## intermetallic Cu<sub>9</sub>ZnGa<sub>2</sub> [P4/mmm, tetragonal]
GGA-PBEsol results
near-Fermi-level density of states (DOS, window half-width ≈ 0.4 eV): 0.272 states/eV per atom

## hafnium zirconium tin telluride Hf<sub>2</sub>ZrSn<sub>2</sub>Te<sub>10</sub> [P-3m1, trigonal]
r²SCAN results
near-Fermi-level density of states (DOS, window half-width ≈ 0.4 eV): 0.267 states/eV per atom

## intermetallic MgMnCoPt [F-43m, cubic]
BEEF-vdW results
near-Fermi-level density of states (DOS, window half-width ≈ 0.4 eV): 0.723 states/eV per atom
degree of spin polarisation around E<sub>F</sub>: 11.20 %
maximum atom-resolved spin moment: 3.192 Bohr magnetons

## Ag3ZrSe4 [Amm2]
r²SCAN results
near-Fermi-level density of states (DOS, window half-width ≈ 0.4 eV): 0.364 states/eV per atom

## Rh3Ni3Ru2Al8 [P4/mmm], +1% biaxial strain in the (001) plane
r²SCAN results
near-Fermi-level density of states (DOS, window half-width ≈ 0.4 eV): 0.332 states/eV per atom
strain-induced change in total energy: 2.816 meV atom⁻¹
average of the two in-plane principal stresses (tension taken as positive): 3.369 GPa

## LaTeO [Cmce]
r²SCAN results
near-Fermi-level density of states (DOS, window half-width ≈ 0.4 eV): 0.177 states/eV per atom

## Ca2ScFe3O8 [Cm], on the lattice of Ca2ScIn3O8
GGA-PBEsol results
near-Fermi-level density of states (DOS, window half-width ≈ 0.4 eV): 0.455 states/eV per atom
degree of spin polarisation around E<sub>F</sub>: -41.10 %
maximum atom-resolved spin moment: 3.804 Bohr magnetons

## WMoC [Pca21]
r2SCAN+rVV10 results
near-Fermi-level density of states (DOS, window half-width ≈ 0.4 eV): 0.500 states/eV per atom

## yttrium nickel germanide Y<sub>2</sub>NiGe<sub>3</sub> [P6/mmm, hexagonal], biaxial ε<sub>∥</sub> = -3%, (11-20) plane
GGA-PBEsol results
near-Fermi-level density of states (DOS, window half-width ≈ 0.4 eV): 0.394 states/eV per atom
strain-induced change in total energy: 22.18 meV atom⁻¹
average of the two in-plane principal stresses (tension taken as positive): -6.380 GPa

## intermetallic Rh<sub>2</sub>Pt<sub>2</sub>Ni<sub>3</sub>Al<sub>7</sub> [P4/mmm, tetragonal]
HSE results
near-Fermi-level density of states (DOS, window half-width ≈ 0.4 eV): 0.267 states/eV per atom

## ordered Mo<sub>0.5</sub>W<sub>0.5</sub>B<sub>2</sub> [R3m, rhombohedral]
GAM results
near-Fermi-level density of states (DOS, window half-width ≈ 0.4 eV): 0.273 states/eV per atom
configurational energy relative to the ordered R-3m structure containing 14% unlike pairs: -0.398 meV atom⁻¹

## yttrium scandium sulfide Y<sub>3</sub>ScS<sub>4</sub> [Pm-3m, cubic]
optPBE-vdW results
near-Fermi-level density of states (DOS, window half-width ≈ 0.4 eV): 0.505 states/eV per atom